CaSbF<sub>5</sub> in Pbcm by DFT (r2SCAN) -> mass density 4.41 g/cm^3, energy relative to competing phases 12 meV/atom, cohesion energy 4.51 eV/atom
CsLuCdTe3 in Cmcm by r2SCAN+rVV10 -> formation energy from the elements -1.24 eV/atom